We ran PBEsol on the band of the antisymmetric Si-C stretch of CH3 bonded to Si (mixed with the symmetric Si-N stretch of NH bonded to two Si; the higher in wavenumber of 2 such; one mode per cell) at the reacting site after the step N-H* + SiMe3(NMe2) → N-SiMe3* + HNMe2 on (101) facet of SiO2 (α-cristobalite) terminated by NH2 at an areal density of 4.9 nm⁻² (1.6 nm² supercell) (remark: not checked against measurements; one of several forms of this termination; the product may have lower forms) and found that its per-cell infrared absorption intensity for light polarized normal to the surface is 0.1 km/mol. We ran PBEsol on the band of the skeletal bend at Si bonded to C, two Cl and two O (one mode per cell) at the reacting site after the step O-H* + Si(nPr)Cl3 → O-Si(nPr)Cl2* + HCl on hydroxylated monoclinic HfO2(-111) slab carrying 2.3 bridging and 2.3 terminal OH groups per square nanometer (1.3 nm² supercell) (remark: not checked against measurements; the product may have lower forms; rough, from few k-points) and found that its absolute IR intensity A per cell (E ∥ surface, both directions summed) is 25 km/mol. When the band of the Si-N stretch of NH2 bonded to Hf and Si (one mode per cell) at the reacting site after the step N-H* + HfCl4 → N-HfCl3* + HCl on Si(100)-(2×1), with one NH2 and one H on each dimer, and every NH2 on the same side of the row (1.2 nm² cell) is calculated with PBEsol (remark: not checked against measurements; the product may have lower forms), the per-cell infrared absorption intensity for light polarized normal to the surface is 11 km/mol. When the band of the N-H stretch of hydrogen-bonded NH2 bonded to Si (the lower in wavenumber of 2 such; one mode per cell) at the reacting site after the step N-HfCl(NH2)2* + NH3 → N-Hf(NH2)3* + HCl (earlier: HfCl4 binds at N-H and loses Cl as HCl, then NH3 replaces the grafted group's Cl with NH2, releasing HCl (twice)) on β-Si3N4(0001) functionalized with NH2 at 6.0/nm² and NH at 6.0/nm² (1.5 nm² supercell) is calculated with PBEsol (remark: not checked against measurements; the product may have lower forms), the per-cell infrared absorption intensity for light polarized normal to the surface is 37 km/mol.